Calculated properties

formula  symmetry  case  method  work function [eV]
LaAu₂GaSi  P4/nmm, tetragonal  (100) surface plane, 10.8 Å thick  r2SCAN+D3(BJ)  4.09